DFT results

PBEsol on HSE06 geometries run on hexagonal gallium mononitride, complex formed by a missing gallium atom and substitutional silicon on the gallium site, charge 0, spin 1, about C1 symmetry, nucleus: Ga with 4 N at 1.93 to 1.95 Å, 3.89 Å from the atom with the most spin (remark: the ground state is unsure) finished: ⁶⁹Ga quadrupolar coupling constant C_Q = 7.59 MHz, spin-up minus spin-down electron count in the atom's Voronoi cell = 0.002 electrons
DD-RSH-CAM run on 2H-WS2 (P63/mmc), Sc on W's site finished: shortest Sc–S separation, defect charge -1 = 2.47 Å, distance of the Sc atom from the lattice site, charge -1 = 0.01 Å, shortest Sc–S separation, defect charge -2 = 2.47 Å, distance of the Sc atom from the lattice site, charge -2 = 0.01 Å
RPBE run on substitutional Al on the Ru site at the 52.2° Σ75 (3 -4 0)/(2 -11 10) asymmetric grain boundary in CsCl-type RuAl, lowest-energy configuration found, 3.0 antisites/nm² (remark: not checked against measurements) finished: avg. segregation energy per anti-site atom (ref. substitutional site in bulk RuAl, negative = attractive) = -1.05 eV
transition-state theory on optB88-vdW//r²SCAN+rVV10 (no better than guessing on published processes) run on clean C54-TiSi2(001) relative to a-HfO2 with a surface coverage of 6.7 OH nm⁻², initial uptake of tetrakis(dimethylamido)hafnium after the inhibitor butylphosphonic acid (100 Pa; a layer with a one-molecule gap in each cell wherever it stays), precursor pressure of 10 Pa (remark: r2SCAN+rVV10 missed its lab check on sticking probabilities; first steps on ideal surfaces, not a film's selectivity; one patch of a glass that a learned potential made; the slab has a lower form; this approach missed its lab check on selectivity; uptake on HfO2 may be too high; uptake on TiSi2(001) is rough) finished: log₁₀ of the uptake-rate ratio of TiSi2(001) to HfO2 at 150 °C = -2.5, log₁₀ of the uptake-rate ratio of TiSi2(001) to HfO2 at 250 °C = -3.8
r²SCAN+rVV10 run on pristine Mo(110), reaction SiH3(NiPr2) → C6H16NSi* + H* (by C-H scission; SiH3(NiPr2) = (diisopropylamino)silane), simulation cell cross-section 1.12 nm² (remark: not checked against measurements) finished: ΔE_rxn (separated reactants → adsorbed products) = -3.34 eV
PBEsol on HSE06 geometries run on indium gallium zinc oxide (P2/m), complex formed by a missing indium atom and substitutional tungsten on the indium site, Ga and Zn ordered in rows, charge +2, spin 1, on the In site with 6 O at a mean 2.19 Å and the In site with 6 O at a mean 2.19 Å, about C2 symmetry, nucleus: In with 6 O at 2.11 to 2.22 Å, 2.22 Å from the atom with the most spin, mean of 2 alike finished: ¹¹⁵In nuclear quadrupole coupling constant = 148 MHz, spin-up minus spin-down electron count in the atom's Voronoi cell = -0.004 electrons
r²SCAN molecular dynamics run on SiGe (F-43m), recoiling Ge atom, T = 0 K, N = 144 atoms, CN = 4 (Si), PKA direction [0.75 0.4 1], 54° off the PKA→Si bond vector, impact parameter b = 1.3 Å to Ge 3.7 Å ahead finished: largest single-atom E_kin excluding the struck atom, following a recoil of 20.6 eV = 1.8 eV, largest single-atom E_kin excluding the struck atom, following a recoil of 22.6 eV = 2.1 eV, largest single-atom E_kin excluding the struck atom, following a recoil of 24.8 eV = 2.4 eV
r²SCAN+rVV10 run on HfCl4 adsorbed on fluorinated MgO(111), with 13.1 bridging F per nm², associative (non-dissociative) adsorption at 1.09 nm⁻² finished: min. nonbonded d(Hf···F), Hf in adsorbate, F in surface = 3.57 Å, largest change in Hf–Cl bond distance upon adsorption = 0.002 Å